First-principles data

1. hydroxylated anatase TiO₂(001) surface (4.7 terminal OH/nm²), P atom (bonded to 3 O and C) of intact adsorbed BuPO3H2, adsorption density 0.78 nm⁻²: r²SCAN+rVV10 (remark: the real surface's full reconstruction is left out) shortest P–O bond length 1.52 Å, largest bonded P–O distance 1.57 Å, P-C bond distance 1.78 Å, height along the surface normal, measured from the adsorbate-free slab's topmost heavy atom 1.6 Å